crystal	functional	remark	thermochemical threshold energy at 0 K [eV]
gas-phase ion-pair formation e⁻ + InCl2(OtBu) → InCl2⁻ + OtBu⁺ (rearranged) + e⁻	r²SCAN-D4//ωB97X-D3(BJ)	not checked against measurements	5.56
gas-phase dissociative electron attachment e⁻ + TaF5(NHMe2) → TaF4(NHMe2)⁻ (as loosely held pieces) + F	r²SCAN-D4//ωB97X-D3(BJ)	not checked against measurements	5.62
gas-phase dissociative electron attachment e⁻ + ZnEt(tBu) → ZnEt⁻ + tBu	B2GP-PLYP-D3(BJ)//ωB97X-D3(BJ)	not checked against measurements	1.74
gas-phase dipolar dissociation e⁻ + GeCl$_{2}$(C$_{2}$H$_{4}$) → GeCl$_{2}$⁻ + C$_{2}$H$_{4}$⁺ + e⁻	PBE0-D3(BJ)//ωB97X-D3(BJ)	not checked against measurements	9.05